1. Pb4Cd2SeS3Te2 (Cm, monoclinic): DFT-PBEsol bulk modulus B_0 58 GPa
2. Ga2Al2N3P (Cmm2, orthorhombic): DFT-PBEsol bulk modulus B_0 151 GPa
3. V6B3C (Amm2, orthorhombic): MACE-MPA-0 (machine-learned potential) bulk modulus B_0 294 GPa
4. Zr2WSi2 (P4/mbm, tetragonal): PET-OMat-S (machine-learned potential) bulk modulus B_0 164 GPa
5. Na2In3Cl5 (C2/m, monoclinic): PET-MAD-S 1.6 (machine-learned potential) bulk modulus B_0 17 GPa
6. ScAlTa2O8 (Imm2): DFT-HSE06 bulk modulus B_0 225 GPa
7. Ca2Cd2SiGe (Imma, orthorhombic): DFT-PBEsol bulk modulus B_0 55 GPa
8. Hf2FePd9 (P-3m1, trigonal): DFT-PBEsol (remark: not the ground state) bulk modulus B_0 200 GPa
9. PbTa2O6 (C2/m, monoclinic): DFT-PBEsol bulk modulus B_0 99 GPa
10. W3Mn (Fm-3m, cubic): DFT-HSE06 bulk modulus B_0 237 GPa
11. Cu3Co (Pmmm, orthorhombic): SevenNet-0 (machine-learned potential) bulk modulus B_0 153 GPa
12. Mo6Ge2P (P-62m, hexagonal): PET-OMat-S (machine-learned potential) bulk modulus B_0 222 GPa
13. Ga5N3O3 (Pmm2): DFT-PBEsol bulk modulus B_0 113 GPa
14. YCo2Sn (Fm-3m, cubic): DFT-HSE06 (remark: doubtful) bulk modulus B_0 90 GPa
15. SrV2O6 (C2/m): PET-OMat-S (machine-learned potential) bulk modulus B_0 59 GPa
16. CaLa2PtAl3Ge2 (Amm2, orthorhombic): PET-OMat-S (machine-learned potential) bulk modulus B_0 71 GPa
17. LaRh2Si2C (I4/mmm, tetragonal): DFT-PBEsol bulk modulus B_0 173 GPa
18. TiNbP2 (R3m, rhombohedral): MACE-MPA-0 (machine-learned potential) bulk modulus B_0 140 GPa
19. YCu4Ga (Cmmm, orthorhombic): PET-OMAD-S (machine-learned potential) bulk modulus B_0 111 GPa
20. CdLuNO (Pmma, orthorhombic): SevenNet-l3i5 (machine-learned potential) bulk modulus B_0 110 GPa
21. Cd4Hg2S3TeSe2 (Cm, monoclinic): DFT-PBEsol bulk modulus B_0 53 GPa
22. LiAgCu (Imm2, orthorhombic): SevenNet-l3i5 (machine-learned potential) bulk modulus B_0 75 GPa
23. SiN3Cl (P21/m): DFT-r2SCAN bulk modulus B_0 8 GPa
24. ZrPtSi2 (R-3m, rhombohedral): HSEsol bulk modulus B_0 172 GPa
25. CaMnCoP2 (I-4m2, tetragonal): DFT-r2SCAN bulk modulus B_0 91 GPa
26. Zr2TiS2Se4 (P-3m1, trigonal): rVV10 bulk modulus B_0 37 GPa
27. CsMgSbBr6 (P312, trigonal): DFT (LDA) bulk modulus B_0 17 GPa
28. Cs4AuBr2Cl (P2/m, monoclinic): DFT-PBEsol bulk modulus B_0 12 GPa
29. Y2LuAlS6 (R3): DFT-PBEsol bulk modulus B_0 78 GPa
30. Lu2AgP2O (C2/m, monoclinic): MACE-MPA-0 (machine-learned potential) bulk modulus B_0 99 GPa
31. Ba2Nb2O7 (C2/m, monoclinic): PET-OMAD-S (machine-learned potential) bulk modulus B_0 51 GPa
32. KCdSbBr6 (P312, trigonal): DFT-PBEsol bulk modulus B_0 12 GPa